DFT results

Calculations on the *Si(CH3)2(OC(CH3)(CHC(CH3)(O))) → *acac + *Si(CH3)2 step on ruthenium (0001) (acac: acetylacetonate) with RPBE//rev-vdW-DF2 yield an activation energy from the adsorbed reactant of 0.43 eV.
With optB88-vdW//rev-vdW-DF2, we obtain for the reaction MoO2F* → MoO2* + F* on Mo(110) precovered with 7.1 C per nm² (1.12 nm² cell) (remark: the same calculation in rev-vdW-DF2 missed its lab check on clean surfaces' barriers; the surface itself rearranges; the layer has a lower arrangement that the search missed; the barrier may be too high, as the path starts above the reactants' lowest state; the search may have missed a lower arrangement of the layer; may include a further rebuilding of the surface; DFT didn't follow the whole path) an activation energy from the adsorbed reactant of 0.66 eV.